Relaxed structures from a DFT study of a free-standing 1.69 nm thick (110) film of Al2Sc (Fd-3m); 13 atomic layers, both faces Al-terminated

They can include metastable forms, forms that only their symmetry keeps from distorting, and reference structures, such as a clean host or a free molecule. Many lattices were held, and may come from another functional.

A film (26 Al and 12 Sc atoms), relaxed in PBEsol:
38
Lattice="5.3436 0 0 0 7.557 0 0 0 31" pbc="T T F"
Al 2.672 1.292 7.592
Al 0 4.376 7.592
Al 1.336 6.612 8.67
Al 4.008 6.612 8.67
Sc 0 1.819 8.888
Sc 2.672 3.848 8.888
Al 2.672 0.896 10.176
Al 0 4.772 10.176
Sc 0 0.001 11.513
Al 1.336 2.834 11.515
Al 4.008 2.834 11.515
Sc 2.672 5.666 11.513
Al 2.672 0.949 12.83
Al 0 4.719 12.83
Sc 0 1.89 14.189
Sc 2.672 3.778 14.189
Al 1.336 6.612 14.162
Al 4.008 6.612 14.162
Al 2.672 0.945 15.5
Al 0 4.723 15.5
Al 1.336 2.834 16.838
Al 4.008 2.834 16.838
Sc 2.672 5.669 16.811
Sc 0 7.556 16.811
Al 2.672 0.94 18.17
Al 0 4.728 18.17
Sc 0 1.888 19.487
Sc 2.672 3.78 19.487
Al 1.336 6.612 19.485
Al 4.008 6.612 19.485
Al 2.672 0.993 20.824
Al 0 4.674 20.824
Sc 0 0.07 22.112
Sc 2.672 5.598 22.112
Al 1.336 2.834 22.33
Al 4.008 2.834 22.33
Al 2.672 0.598 23.408
Al 0 5.07 23.408

A film (26 Al and 12 Sc atoms), relaxed in r2SCAN:
38
Lattice="5.3436 0 0 0 7.557 0 0 0 31" pbc="T T F"
Al 2.672 1.226 7.569
Al 0 4.441 7.569
Al 1.336 6.612 8.676
Al 4.008 6.612 8.676
Sc 0 1.83 8.842
Sc 2.672 3.838 8.842
Al 2.672 0.903 10.163
Al 0 4.764 10.163
Sc 0 0.006 11.502
Al 1.336 2.834 11.506
Al 4.008 2.834 11.506
Sc 2.672 5.661 11.502
Al 2.672 0.949 12.822
Al 0 4.718 12.822
Sc 0 1.892 14.187
Sc 2.672 3.775 14.187
Al 1.336 6.612 14.16
Al 4.008 6.612 14.16
Al 2.672 0.945 15.5
Al 0 4.723 15.5
Al 1.336 2.834 16.84
Al 4.008 2.834 16.84
Sc 2.672 5.671 16.813
Sc 0 7.554 16.813
Al 2.672 0.94 18.178
Al 0 4.728 18.178
Sc 0 1.883 19.498
Sc 2.672 3.785 19.498
Al 1.336 6.612 19.494
Al 4.008 6.612 19.494
Al 2.672 0.986 20.837
Al 0 4.682 20.837
Sc 0 0.06 22.158
Sc 2.672 5.608 22.158
Al 1.336 2.834 22.324
Al 4.008 2.834 22.324
Al 2.672 0.663 23.431
Al 0 5.005 23.431
